| crystal | system | method | remark | lattice thermal conductivity at 300 K (free paths limited by boundaries to 20 nm) [W/(m K)] | lattice thermal conductivity at 300 K (free paths limited by boundaries to 100 nm) [W/(m K)] | lattice thermal conductivity at 300 K (free paths limited by boundaries to 1000 nm) [W/(m K)] |
|---|---|---|---|---|---|---|
| 4H-SiC | niobium-for-carbon substitution, 4H polytype, C k site, charge state +1, Nb relaxed off-site, free-carrier scattering neglected, defect concentration 1×10²⁰ cm⁻³, directionally averaged | PBEsol (partly with r²SCAN force constants) + T-matrix and Boltzmann transport | the same calculation in r2SCAN missed its lab check on dopants that give free carriers; the defect's scattering is probably a little low; from a small supercell, whose images affect the defect strongly | 19.5 | 34.2 | 53.7 |